Computed values

Ca<sub>2</sub>MgNBi (P4/mmm, #123) by sX-LDA (remark: doubtful: it includes the strain energy of another functional's geometry) → energy of mixing from Ca3NBi and Mg3NBi in the Pm-3m structure -6.654 meV/atom
CaMg2NBi (P4/mmm) by sX-LDA (remark: doubtful: it includes the strain energy of another functional's geometry) → energy of mixing from Ca3NBi and Mg3NBi in the Pm-3m structure 19.52 meV/atom